DFT results

r²SCAN+rVV10 predicts that La$_6$Sb$_5$S (C2/m) has a closest La–S contact distance of 3.13 Å and a closest La–Sb contact distance of 3.21 Å.

r²SCAN+U predicts that MnP3O9 (Cc) has a calculated smallest valence-to-conduction band separation at the same k-point of 1.85 eV.

r2SCAN meta-GGA predicts that La$_3$AlGe (C2/m) has an average Bader volume per La atom of 29.2 Å^3, an average Bader volume per Al atom of 29.8 Å^3 and an average Bader volume per Ge atom of 35.0 Å^3.

r²SCAN+rVV10 predicts that TlTaSe$_3$ (Pnma) has an effective electron mass in the b direction of 0.25 m₀, an electron effective mass along the a axis of 1.8 m₀ and an electron effective mass m$_e$* along the c direction of 2.2 m₀.

r²SCAN+SOC predicts that Rb$_2$CaMnBr$_6$ (R$\bar{3}$) has a magnetic anisotropy constant K of -0.0072 MJ/m³ and an anisotropy energy E$_{ani}$ of -0.015 meV per magnetic atom.

r2SCAN meta-GGA gives Ta3Ni4Si4 (Immm) a R at λ = 450 nm of 47 %, a R at λ = 550 nm of 48 %, a R at λ = 633 nm of 47 % and a R at λ = 650 nm of 48 %.

r²SCAN shifted to the HSE06 gap predicts that Ag$_2$AlAsS$_4$ (P1) has a calculated excess of the optical onset over the energy gap of 0.43 eV, a lowest photon energy with direct absorption coefficient α$_{dir}$ ≥ 10 μm⁻¹ of 2.87 eV, an absorption coefficient at 589 nm from direct transitions of 0.00 per μm and a photovoltaic efficiency limit of a 0.5 μm film from direct optical transitions of 6.2 %.

r²SCAN+U gives eldfellite-type NaV(SO$_4$)$_2$ a hole effective mass along [100] of 4.2 m₀ and a m*$_h$,b of 9.5 m₀.